According to DFT-r2SCAN, Ga5Pd in P21/m, No. 11 has an imaginary part of the interband dielectric function at 3 eV of 18 and an imaginary part of the interband dielectric function at 5 eV of 5.9.
At the DFT-r2SCAN level, SiSnY in Cmcm, No. 63 shows an imaginary part of the interband dielectric function at 3 eV of 15 and an imaginary part of the interband dielectric function at 5 eV of 9.7.
According to DFT-r2SCAN, Pd2Y4Zn5 in P2/m, No. 10 has an imaginary part of the interband dielectric function at 0.5 eV of 112, an imaginary part of the interband dielectric function at 0.75 eV of 59, an imaginary part of the interband dielectric function at 1 eV of 34, an imaginary part of the interband dielectric function at 1.25 eV of 25, an imaginary part of the interband dielectric function at 1.5 eV of 20 and an imaginary part of the interband dielectric function at 2 eV of 13.
According to DFT-r2SCAN, Sc3Zr in Imm2, No. 44 has an imaginary part of the interband dielectric function at 0.5 eV of 58, an imaginary part of the interband dielectric function at 0.75 eV of 35, an imaginary part of the interband dielectric function at 1 eV of 28, an imaginary part of the interband dielectric function at 1.25 eV of 23, an imaginary part of the interband dielectric function at 1.5 eV of 21 and an imaginary part of the interband dielectric function at 2 eV of 24.
At the DFT-r2SCAN level, GaPdRu2Sc4 in R-3m, No. 166 shows an imaginary part of the interband dielectric function at 3 eV of 13 and an imaginary part of the interband dielectric function at 5 eV of 10.
At the DFT-r2SCAN level, GeMgNiRh in F-43m, No. 216 shows an imaginary part of the interband dielectric function at 3 eV of 11 and an imaginary part of the interband dielectric function at 5 eV of 7.4.
At the DFT-r2SCAN level, GaNi6Sc2 in C2/m, No. 12 shows an imaginary part of the interband dielectric function at 3 eV of 13 and an imaginary part of the interband dielectric function at 5 eV of 6.8.
At the DFT-r2SCAN level, Al7Au3La in R-3c, No. 167 shows an imaginary part of the interband dielectric function at 0.5 eV of 24, an imaginary part of the interband dielectric function at 0.75 eV of 19, an imaginary part of the interband dielectric function at 1 eV of 29, an imaginary part of the interband dielectric function at 1.25 eV of 36, an imaginary part of the interband dielectric function at 1.5 eV of 34 and an imaginary part of the interband dielectric function at 2 eV of 31.
According to DFT-r2SCAN, In5Pt in I4/mcm, No. 140 has an imaginary part of the interband dielectric function at 3 eV of 14 and an imaginary part of the interband dielectric function at 5 eV of 4.2.
At the DFT-r2SCAN level, In5IrPr in P4/mmm, No. 123 shows an imaginary part of the interband dielectric function at 0.5 eV of 35, an imaginary part of the interband dielectric function at 0.75 eV of 36, an imaginary part of the interband dielectric function at 1 eV of 31, an imaginary part of the interband dielectric function at 1.25 eV of 24, an imaginary part of the interband dielectric function at 1.5 eV of 21 and an imaginary part of the interband dielectric function at 2 eV of 23.
At the DFT-r2SCAN level, Au5Sn in Cmmm, No. 65 shows an imaginary part of the interband dielectric function at 3 eV of 7.3 and an imaginary part of the interband dielectric function at 5 eV of 5.5.
At the DFT-r2SCAN level, Fe3Ni5 in Cmmm, No. 65 shows an imaginary part of the interband dielectric function at 0.5 eV of 32, an imaginary part of the interband dielectric function at 0.75 eV of 32, an imaginary part of the interband dielectric function at 1 eV of 26, an imaginary part of the interband dielectric function at 1.25 eV of 27, an imaginary part of the interband dielectric function at 1.5 eV of 31 and an imaginary part of the interband dielectric function at 2 eV of 27.
At the DFT-r2SCAN level, AlC2Nb4S in P-6m2, No. 187 shows an imaginary part of the interband dielectric function at 3 eV of 14 and an imaginary part of the interband dielectric function at 5 eV of 9.2.
According to r2SCAN+rVV10, BaSrAg2Bi2 in P-3m1 has an imaginary part of the interband dielectric function at 3 eV of 12 and an imaginary part of the interband dielectric function at 5 eV of 6.2.
According to DFT-r2SCAN, YIrPdGe2 in I-4m2 has an imaginary part of the interband dielectric function at 0.5 eV of 76, an imaginary part of the interband dielectric function at 0.75 eV of 45, an imaginary part of the interband dielectric function at 1 eV of 27, an imaginary part of the interband dielectric function at 1.25 eV of 28, an imaginary part of the interband dielectric function at 1.5 eV of 20 and an imaginary part of the interband dielectric function at 2 eV of 14.
According to DFT-r2SCAN, Au3Ca2Ga4 in Cmce, No. 64 has an imaginary part of the interband dielectric function at 3 eV of 7.4 and an imaginary part of the interband dielectric function at 5 eV of 5.5.
According to DFT-r2SCAN, L12 Cu3Au in Pm-3m has an imaginary part of the interband dielectric function at 3 eV of 7.2 and an imaginary part of the interband dielectric function at 5 eV of 5.1.
At the r2SCAN+rVV10 level, La8NSe4S3 in R-3m shows an imaginary part of the interband dielectric function at 0.5 eV of 71, an imaginary part of the interband dielectric function at 0.75 eV of 46, an imaginary part of the interband dielectric function at 1 eV of 24, an imaginary part of the interband dielectric function at 1.25 eV of 10, an imaginary part of the interband dielectric function at 1.5 eV of 5.1 and an imaginary part of the interband dielectric function at 2 eV of 2.1.
At the DFT-r2SCAN level, B8Fe3Nb7 in P6/mmm, No. 191 shows an imaginary part of the interband dielectric function at 3 eV of 18 and an imaginary part of the interband dielectric function at 5 eV of 12.
According to DFT-r2SCAN, Mg2Pd3Y2 in C2/m, No. 12 has an imaginary part of the interband dielectric function at 3 eV of 8.2 and an imaginary part of the interband dielectric function at 5 eV of 6.0.
According to DFT-r2SCAN, Ag5Al2Au5 in C2/m, No. 12 has an imaginary part of the interband dielectric function at 3 eV of 5.4 and an imaginary part of the interband dielectric function at 5 eV of 4.0.
According to DFT-r2SCAN, In3Ti4Zr in P4/mmm, No. 123 has an imaginary part of the interband dielectric function at 0.5 eV of 61, an imaginary part of the interband dielectric function at 0.75 eV of 65, an imaginary part of the interband dielectric function at 1 eV of 39, an imaginary part of the interband dielectric function at 1.25 eV of 37, an imaginary part of the interband dielectric function at 1.5 eV of 24 and an imaginary part of the interband dielectric function at 2 eV of 20.
According to DFT-r2SCAN, Cu4PdPt in Cmcm, No. 63 has an imaginary part of the interband dielectric function at 0.5 eV of 60, an imaginary part of the interband dielectric function at 0.75 eV of 49, an imaginary part of the interband dielectric function at 1 eV of 30, an imaginary part of the interband dielectric function at 1.25 eV of 27, an imaginary part of the interband dielectric function at 1.5 eV of 27 and an imaginary part of the interband dielectric function at 2 eV of 19.
According to DFT-r2SCAN, Hf2ScZr in R3m, No. 160 has an imaginary part of the interband dielectric function at 3 eV of 13 and an imaginary part of the interband dielectric function at 5 eV of 7.8.
According to DFT-r2SCAN, FePtRhW in I-4m2, No. 119 has an imaginary part of the interband dielectric function at 3 eV of 28 and an imaginary part of the interband dielectric function at 5 eV of 9.9.
According to DFT-r2SCAN, NiPdZr4 in Cmmm, No. 65 has an imaginary part of the interband dielectric function at 0.5 eV of 34, an imaginary part of the interband dielectric function at 0.75 eV of 49, an imaginary part of the interband dielectric function at 1 eV of 43, an imaginary part of the interband dielectric function at 1.25 eV of 34, an imaginary part of the interband dielectric function at 1.5 eV of 39 and an imaginary part of the interband dielectric function at 2 eV of 23.
According to DFT-r2SCAN, MgAg4Zn5 in P4/mmm has an imaginary part of the interband dielectric function at 0.5 eV of 86, an imaginary part of the interband dielectric function at 0.75 eV of 33, an imaginary part of the interband dielectric function at 1 eV of 17, an imaginary part of the interband dielectric function at 1.25 eV of 14, an imaginary part of the interband dielectric function at 1.5 eV of 15 and an imaginary part of the interband dielectric function at 2 eV of 16.
According to DFT-r2SCAN, La3Pt2Ge3 in Cmcm has an imaginary part of the interband dielectric function at 0.5 eV of 31, an imaginary part of the interband dielectric function at 0.75 eV of 38, an imaginary part of the interband dielectric function at 1 eV of 29, an imaginary part of the interband dielectric function at 1.25 eV of 21, an imaginary part of the interband dielectric function at 1.5 eV of 18 and an imaginary part of the interband dielectric function at 2 eV of 14.
At the r2SCAN+rVV10 level, AuBaBi2Rh in P21/m, No. 11 shows an imaginary part of the interband dielectric function at 3 eV of 8.3 and an imaginary part of the interband dielectric function at 5 eV of 7.5.
At the DFT-r2SCAN level, In4Pd4Sc3 in Immm, No. 71 shows an imaginary part of the interband dielectric function at 0.5 eV of 72, an imaginary part of the interband dielectric function at 0.75 eV of 78, an imaginary part of the interband dielectric function at 1 eV of 56, an imaginary part of the interband dielectric function at 1.25 eV of 36, an imaginary part of the interband dielectric function at 1.5 eV of 23 and an imaginary part of the interband dielectric function at 2 eV of 15.
At the r2SCAN+rVV10 level, Bi2PdRhSr in P21/m, No. 11 shows an imaginary part of the interband dielectric function at 3 eV of 7.3 and an imaginary part of the interband dielectric function at 5 eV of 7.7.
According to r2SCAN+rVV10, Ba5Zn3 in P4/mmm, No. 123 has an imaginary part of the interband dielectric function at 3 eV of 4.5 and an imaginary part of the interband dielectric function at 5 eV of 2.8.